Computed values

[r2SCAN] ordered Sc2Se0.5Te2.5, two-dimensional structure: electron affinity = 4.89 eV